Calculated properties

cobaltite (AsCoS) | r2SCAN+rVV10 | formation energy per atom -0.52 eV atom⁻¹
GeNiTa (#62) | r2SCAN meta-GGA | ⟨ε_2^inter⟩ (λ = 800–2500 nm) 30.1 | spectrally averaged (700–1350 nm) volume-normalised absorption of a small nanosphere in water 5.3 μm² per μm³ | spectrally averaged (400–700 nm) volume-normalised absorption of a small nanosphere in water 11.8 μm² per μm³